DFT results

Within r²SCAN, the trigonal Pt2AuZn7(11-20) surface [#156] (8.5 Å slab) is found to have an E_vac − E_F of 4.6 eV.
Within HSE06, a (100) film of Mg4Pt2Ga3 (slab thickness of about 14 Å, indexed in the ordered cell, Mg atoms nearest the surface replaced with Al) is found to have an E_vac − E_F of 4.1 eV.
Within r²SCAN+SOC, the tetragonal CaAu2GaAl(1 0 0) surface [#119] (4.1 Å slab) is found to have an E_vac − E_F of 3.9 eV.
Within HISS, the orthorhombic ZrAuAl2(0 1 0) surface [#63] (15.3 Å slab) is found to have an E_vac − E_F of 3.8 eV.
Within r²SCAN, a (100) film of CaNi2Ga2 (thickness ≈ 8 Å) is found to have an E_vac − E_F of 3.9 eV.
Within GAM, the hexagonal trinickel nitride(11-20) surface (9.1 Å slab) is found to have an E_vac − E_F of 4.4 eV.
the tetragonal YNi2Al2(1 0 0) surface [#139] (7.9 Å slab) was studied in HSE12s+SOC, where its E_vac − E_F equals 3.9 eV.
The (010) surface of Y2RhSn [P21/m] (7.7 Å film) was studied in PBEsol, where its E_vac − E_F equals 3.4 eV.
Within BEEF-vdW, the (001) surface of TaNbGe [Pnma] (8.4 Å film) is found to have an E_vac − E_F of 4.5 eV.
Within PBEsol, the (110) surface of YRhPdZn [F-43m] (6.8 Å film) is found to have an E_vac − E_F of 3.7 eV.
the hexagonal Y3IrPd2Al3(10-10) surface [#189] (12.1 Å slab) was studied in r²SCAN, where its E_vac − E_F equals 3.0 eV.
Within r²SCAN, the (101) surface of La2Rh2Pd [P4/mbm] (5.1 Å film) is found to have an E_vac − E_F of 2.8 eV.
Within OFR2, the (010) surface of Ti6TaIn5 [Cmmm] (19.7 Å film) is found to have an E_vac − E_F of 4.3 eV.
Within HSE06, the (11-20) surface of BaIrNiZn [R3m] (8.5 Å film) is found to have an E_vac − E_F of 3.1 eV.
the tetragonal Ta5Mo4Pt(1 0 1) surface [#123] (9.5 Å slab) was studied in r²SCAN, where its E_vac − E_F equals 3.6 eV.
the tetragonal Ti2Ru3Al(1 0 1) surface [#123] (8.6 Å slab) was studied in r²SCAN, where its E_vac − E_F equals 3.6 eV.